Calculated properties

With rev-vdW-DF2, we obtain for the reaction 3/7 Mo5Si3(s) + Si3H8(g) → 15/7 MoSi2(s) + 4 H2(g) (remark: not checked against measurements) a ZPE-uncorrected reaction energy (electronic energies only) of -2.48 eV, a reaction free energy at 200 °C with each gas at 1 bar of -3.83 eV, a reaction free energy at 300 °C with each gas at 1 bar of -4.08 eV and a reaction free energy at 400 °C with each gas at 1 bar of -4.33 eV.